Calculated properties

According to DFT (r2SCAN), CuMnGaSe3 in Cc, monoclinic (temperature: 300) has a four-phonon scattering rate of heat-carrying phonons normalized to their total rate at room temperature (Boltzmann equation, r2SCAN functional) of 14.0 % and a phonon mean free path at which the normalized cumulative κ_L reaches 0.5 (BTE with r2SCAN, T = 300 K) of 114.8 nm. According to Boltzmann equation in r²SCAN, Bi3InTa4O16 in P1, triclinic has a relative coherence contribution to the lattice thermal conductivity at room temperature (BTE, r2SCAN) of 37.63 %, a κ_L,max/κ_L,min at room temperature (r2SCAN, BTE) of 1.20, a 300 K lattice thermal conductivity (LTC) in the lowest-κ direction from r2SCAN Boltzmann transport calculations of 1.56 W/(m·K), an average phonon broadening relative to mode frequency at room temperature from the BTE with the r2SCAN functional of 3.88 % and an average κ_L (r2SCAN, 300 K) of 1.75 W/(m·K). According to DFT (r2SCAN), Ag2CdGeTe4 in I-4, tetragonal has a net magnetization of 0.0 μB/atom. According to hybrid DFT (HSE06), LaNdSe3 in Pnma, orthorhombic (remark: 4f levels left out) has a calculated min. direct gap of 1.20 eV.